formula & space group & system & method & mean Li half-cell voltage on discharge to 0.05 V [V] & lithium storage capacity with a lower cutoff voltage of 0.05 V [mAh/g] & ΔV/V$_{0}$ after Li uptake to a lower cutoff of 0.05 V [%] \\
\hline
Mn1 O6 Pa2 & C2/c, no. 15 & - & r2SCAN meta-GGA & 0.38 & 525 & 80 \\
Cu1 S4 Zr2 & Fd$\bar{3}$m, no. 227 & - & r²SCAN+rVV10 & 0.95 & 573 & 72 \\
Cr5 Cs1 S8 & C2/m, no. 12 & - & r2SCAN meta-GGA & 1.26 & 660 & 105 \\
Y2MnS4 & Cmc21 & - & r²SCAN+rVV10 & 0.91 & 327 & 32 \\
O6 Rb1 W2 & Fd$\bar{3}$m, no. 227 & - & r2SCAN meta-GGA & 1.20 & 586 & 97 \\
Cr1 Li1 O4 Sn1 & Imma, no. 74 & metal: Li, role: anode & r2SCAN meta-GGA & 0.94 & 1220 & 153 \\